Simulation summary

silicon, Ga–vacancy pair (GaSi–VSi), charge -1, spin 1, about C3v symmetry, nucleus: Si with 4 Si at 2.35 to 2.37 Å, 2.37 Å from the atom with the most spin, mean of 6 alike / hybrid DFT (HSE06) (remark: the isotropic part lacks core polarization) / isotropic ²⁹Si hyperfine coupling a: -8.83 MHz / axial ²⁹Si hyperfine coupling b (A∥ = a + 2b): -2.20 MHz